1. V_O3 (threefold site) with two Sc neighbors in 4 nm of HfO2 over 4.2 nm of SiO2: r2SCAN (Freysoldt) binding energy 1.63 eV, memory window (MW) 2.71 V, log10 of the retention time in seconds 9.73, log10 of the erase time in seconds -2.68